Within ωB97X-D3(BJ), the transition state of the gas-phase ligand exchange Rh(acac)(cod) + Al(CH3)2Cl → Rh(cod)Cl + Al(acac)(CH3)2 (singlet path, step 1 of 2; acac: acetylacetonate, cod: 1,5-cyclooctadiene) is found to have a Rh-O distance (bond that the reaction breaks) of 2.11 Å, a Rh-O Mayer bond order (bond that the reaction breaks) of 0.23, a Al-Cl distance (bond that the reaction breaks) of 2.21 Å, a Al-Cl Mayer bond order (bond that the reaction breaks) of 0.89, a Rh-Cl distance (bond that the reaction forms) of 3.39 Å and a Rh-Cl Mayer bond order (bond that the reaction forms) of 0.11.